r2SCAN run on H diffusion along the Σ7 (21-30)[0001] symmetric tilt grain boundary in hcp Ru (remark: this method missed its lab check) finished: E_segr vs the solute in its ground-state site in bulk Ru (<0 = bound) = -0.30 eV